Computed values

* Zr3SnO8 (space group Immm): DFT (r2SCAN) (remark: without LO-TO splitting) highest Γ-point phonon frequency 772 cm-1
* Al2N3Sc (space group P3m1, no. 156), +2% biaxial strain in the (0001) plane, other dimensions held: DFT (PBE) calculated band gap 2.9 eV
* GaN4ScY2 (space group P2/m, no. 10), on the lattice of Y2ScInN4: DFT (PBEsol) lowest zone-center optical phonon frequency (negative if imaginary) -83.23 cm-1
* MgO3Sn (space group I4/mcm, no. 140): rigid-ion Morse (force field) atomic volume 12 Å³ per atom
* OSn2Zr (space group Cmmm, no. 65): DFT (PBEsol) atomic volume 20 Å³ per atom
* CoMn (space group Pm-3m, no. 221): RPBE density of states N(E) averaged over approximately EF ± 0.2 eV 0.967 states/eV per atom, spin polarisation near the Fermi level 80.92 %, highest spin moment of any atom 2.812 μB
* TiTaWCo9 (space group P4mm): MS2 density of states N(E) averaged over approximately EF ± 0.4 eV 0.617 states/eV per atom
* Zn4SSe2Te (space group Pmm2), +1% uniaxial strain along [100]: MACE-MPA-0 (machine-learned potential) strain energy per atom 0.495 meV/atom, uniaxial normal stress (compression negative) 0.641 GPa